Calculations on the TaPtCu (001) surface [#62] with r2SCAN yield a work function of 5.15 eV.
Calculations on Rb6Ti7Te14 [#146] with r2SCAN (remark: the magnetic order is undecided) yield a net moment of 0.22 μB/atom.
With r2SCAN, we obtain for SrNi4BeSi3 [#63] a net moment of 0.00 μB/atom.
With r2SCAN, we obtain for the (112) surface of ZrMnPd6 [P4/mmm] a work function of 4.59 eV.